According to a calculation of the electrons' pair interaction (RPA screening on LDA's bands), Y3Zr2Sn2Sb (Cmcm) has a dimensionless screened Coulomb repulsion μ of 0.39.
At the a calculation of the electrons' pair interaction (RPA screening on LDA's bands) level, Sc2TiAl6 (I41/amd) shows a dimensionless screened Coulomb repulsion μ of 0.26.